Simulation summary

Formula  Symmetry  Case  Theory  Smallest nearest-neighbour separation between copper atoms [Å]  Closest Cu···Al contact [Å]  Smallest nearest-neighbour separation between aluminum atoms [Å]
copper dialuminide (CuAl2)  I4/mcm, #140  random substitution of copper by aluminum, 11.9 defects per 100 lattice sites, i.e. 36% of the Cu sublattice  PBEsol  2.44  2.39  2.52